First-principles data

When an O atom (bonded to 2 In and 2 Zn; 2.67 Å from the defect) at an O vacancy (charge +2; the missing O was bonded to 2 In and 2 Zn; nearest metals Zn at 2.3 Å, In at 2.4 Å, In at 2.4 Å, Zn at 2.7 Å and In at 3.8 Å) in a-InZnO (In:Zn = 5:1) is calculated with r2SCAN (remark: such values missed their lab check; a learned potential made the glass; the sign means little, as η is near 1), the ¹⁷O quadrupolar coupling constant C_Q is 1.39 MHz and the asymmetry parameter η of the electric field gradient tensor is 0.94.

When an O atom (bonded to 2 In and 1 Ga; 3.09 Å from the defect) at an O vacancy (charge +2; the missing O was bonded to 2 In and 1 Zn; nearest metals In at 2.3 Å, Zn at 2.4 Å, In at 2.6 Å, Zn at 2.9 Å and In at 3.1 Å) in amorphous In-Ga-Zn oxide (In:Ga:Zn = 4:1:1) is calculated with r2SCAN (remark: such values missed their lab check; a learned potential made the glass), the ¹⁷O quadrupolar coupling constant C_Q is 4.85 MHz and the asymmetry parameter η of the electric field gradient tensor is 0.56.

We ran r2SCAN on an O atom (bonded to 1 Ga and 3 Zn; 3.36 Å from the defect) at an O vacancy (charge +2; the missing O was bonded to 1 Ga and 3 Zn; nearest metals Zn at 1.7 Å, Zn at 2.4 Å, Ga at 2.4 Å, Zn at 3.0 Å and Ga at 3.3 Å) in In-Ga-Zn oxide (amorphous, 1:1:2 metal atomic ratio) (remark: such values missed their lab check; a learned potential made the glass; includes a lasting rearrangement of the glass) and found that its ¹⁷O quadrupolar coupling constant C_Q is 3.90 MHz and its asymmetry parameter η of the electric field gradient tensor is 0.82.

When an O atom (bonded to 1 In and 2 Zn; 2.72 Å from the defect) at an O vacancy (charge +2; the missing O was bonded to 2 Ga and 2 Zn; nearest metals Ga at 1.9 Å, Zn at 2.4 Å, Ga at 2.4 Å, Zn at 2.5 Å and Zn at 3.6 Å) in In-Ga-Zn oxide (amorphous, 2:1:3 metal atomic ratio) is calculated with HSE06 on r2SCAN geometries (remark: such values missed their lab check; a learned potential made the glass; includes a lasting rearrangement of the glass), the ¹⁷O quadrupolar coupling constant C_Q is 4.72 MHz.

We ran LAK on r2SCAN geometries on an O atom (bonded to 2 Ga and 1 Zn at 1.86 to 1.96 Å) in a-GaZnO (Ga:Zn = 1:1) (melt-quench model no. 5, without defects) (remark: such values missed their lab check; a learned potential made the glass; the sign means little, as η is near 1) and found that its ¹⁷O quadrupolar coupling constant C_Q is 3.05 MHz.

We ran r2SCAN on an O atom (bonded to 2 Ga and 1 Zn; 3.28 Å from the defect) at an O vacancy (charge +2; the missing O was bonded to 1 Ga and 3 Zn; nearest metals Zn at 2.3 Å, Zn at 2.4 Å, Zn at 2.7 Å, Ga at 3.0 Å and Ga at 3.5 Å) in amorphous Ga-Zn oxide (Ga:Zn = 1:2) (remark: such values missed their lab check; a learned potential made the glass) and found that its ¹⁷O quadrupolar coupling constant C_Q is 4.69 MHz and its asymmetry parameter η of the electric field gradient tensor is 0.83.

When an O atom (bonded to 3 In; 3.05 Å from the defect) at an O vacancy holding one H (charge +1; as H on metal; the missing O was bonded to 3 In and 1 Ga; nearest metals Ga at 1.9 Å, In at 2.3 Å, In at 2.5 Å, In at 2.8 Å and In at 3.5 Å) in In-Ga-Zn oxide (amorphous, 10:1:1 metal atomic ratio) is calculated with r2SCAN (remark: such values missed their lab check; a learned potential made the glass), the ¹⁷O quadrupolar coupling constant C_Q is 6.14 MHz and the asymmetry parameter η of the electric field gradient tensor is 0.30.

When an O atom (bonded to 2 Ga and 1 Zn; 3.48 Å from the defect) at an O vacancy (charge +2; the missing O was bonded to 1 In, 1 Ga and 1 Zn; nearest metals Zn at 1.8 Å, In at 2.3 Å, Ga at 2.5 Å, Ga at 3.5 Å and In at 4.0 Å) in amorphous InGaZnO4 with a low mass density of 5.24 g cm⁻³ is calculated with LAK on r2SCAN geometries (remark: such values missed their lab check; a learned potential made the glass; includes a lasting rearrangement of the glass), the ¹⁷O quadrupolar coupling constant C_Q is 4.95 MHz.